First-principles data

Formula & Space group & Case & Method & Remark & Result \\
\hline
hexagonal GaFe3Ta2 & P63/mmc, no. 194 & (10-10) surface, 12.5 Å film & HSEsol & - & mean density of states in a window of roughly ±0.2 eV centred on EF 0.565 states/eV per atom; degree of spin polarisation around EF 21.04 %; highest spin magnetic moment among all atomic sites 3.270 μ_B \\
rhombohedral Zn2CuBa & R-3m, no. 166 & - & SOGGA & - & mean density of states in a window of roughly ±0.2 eV centred on EF 0.657 states/eV per atom; avg. Fermi velocity vF 5.066 10⁵ m/s \\
cubic Hf2C & Fd-3m, no. 227 & (001) surface, 13.8 Å film & r2SCAN+SOC & - & mean density of states in a window of roughly ±0.2 eV centred on EF 0.423 states/eV per atom \\
hexagonal In3Ti3Sc & P63/m, no. 176 & (0001) surface, 11.7 Å film & r2SCAN+SOC & - & mean density of states in a window of roughly ±0.2 eV centred on EF 1.018 states/eV per atom \\
orthorhombic Al5AuPtSr & Imm2, no. 44 & (100) surface, 8.2 Å film & PBEsol & doubtful & mean density of states in a window of roughly ±0.2 eV centred on EF 0.515 states/eV per atom \\
trigonal VMoC2 & P-3m1, no. 164 & - & LDA & - & mean density of states in a window of roughly ±0.2 eV centred on EF 0.718 states/eV per atom; avg. Fermi velocity vF 3.154 10⁵ m/s \\
tetragonal Pd2PuSi2 & I4/mmm, no. 139 & (100) surface, 8.1 Å film & PBEsol & not the ground state & mean density of states in a window of roughly ±0.2 eV centred on EF 2.016 states/eV per atom; degree of spin polarisation around EF 70.80 %; highest spin magnetic moment among all atomic sites 5.374 μ_B \\
Ta10W & C2/m & (100) surface, 5.8 Å film & r2SCAN & - & mean density of states in a window of roughly ±0.2 eV centred on EF 0.971 states/eV per atom \\
cubic SiSn & I213, no. 199 & - & LDA & - & mean density of states in a window of roughly ±0.2 eV centred on EF 0.404 states/eV per atom \\
MgSc3Ir2 & P4/mmm & (110) surface, 4.4 Å film & r2SCAN+SOC & - & mean density of states in a window of roughly ±0.2 eV centred on EF 0.767 states/eV per atom \\
tetragonal CuPd5Mg4 & P4/mmm, no. 123 & (110) surface, 8.9 Å film & HSE06 & doubtful & mean density of states in a window of roughly ±0.2 eV centred on EF 0.341 states/eV per atom \\
Sn2V & - & (0001)-oriented film, about 7 Å thick & r2SCAN & - & mean density of states in a window of roughly ±0.2 eV centred on EF 0.517 states/eV per atom; degree of spin polarisation around EF -36.55 %; highest spin magnetic moment among all atomic sites 2.706 μ_B \\